DFT results

When Ag2Cu3 (space group P4/mmm) is calculated with DFT (PBEsol), the calculated E_gap is 0.00 eV. We ran HISS on the (001) V2TiO5 surface (space group Cmcm) (film 14.6 angstroms in thickness) and found that its calculated E_gap is 3.10 eV. When the (10-10) Y3CuAl5 surface (space group P-62m) (film 18.1 angstroms in thickness) is calculated with HSE06 hybrid DFT, the calculated E_gap is 0.00 eV. We ran HSE06 hybrid DFT on the (010) ordered In0.5Al0.5P0.5As0.5 surface (space group Cm) (film 10.2 angstroms in thickness) and found that its calculated E_gap is 1.63 eV. We ran HSE06 hybrid DFT on the (110) MnSn4Te5 surface (space group I4) (film 6.9 angstroms in thickness) (remark: not the ground state) and found that its calculated E_gap is 1.26 eV. We ran BEEF-vdW on a thin (110)-oriented layer of Mg3Ir2Ag (approximately 11 Å thick, indexed in the unit cell of the ordered structure) and found that its calculated E_gap is 0.00 eV. We ran GW (G₀W₀@r2SCAN) on ScAgTe2 (space group P-3m1) and found that its calculated E_gap is 1.05 eV. We ran PBEsol+SOC on Sr2Ni3 (space group P-3m1) and found that its calculated E_gap is 0.00 eV. When the (10-10) CaZnGe surface (space group P-62m) (film 17.9 angstroms in thickness) is calculated with HISS, the calculated E_gap is 0.00 eV. When the (010) YScMn2CSi2 surface (space group Cm) (film 7.4 angstroms in thickness) is calculated with HSE06 hybrid DFT, the calculated E_gap is 0.00 eV. We ran r2SCAN meta-GGA on the (100) CsCdAs surface (space group P4/nmm) (film 9.2 angstroms in thickness) and found that its calculated E_gap is 0.72 eV. We ran DFT-LDA on AuI (space group C2/m) and found that its calculated E_gap is 1.11 eV. In experiments on bulk NbRh (L1_0, P4/mmm), the band gap is 0 eV (a metal, no gap). We ran HSE03 on the (001) NbRh surface (space group P2/m) (film 11.3 angstroms in thickness) and found that its calculated E_gap is 0.00 eV. We ran HSE06 hybrid DFT on the (110) HfIr5Al4 surface (space group P4/mmm) (film 4.2 angstroms in thickness) and found that its calculated E_gap is 0.00 eV. We ran rev-vdW-DF2 on ordered OsOBr0.5Cl1.5 (space group C2) and found that its calculated E_gap is 0.00 eV. When SmCuO2 (space group R-3m) is calculated with HSE06 hybrid DFT, the calculated E_gap is 0.00 eV.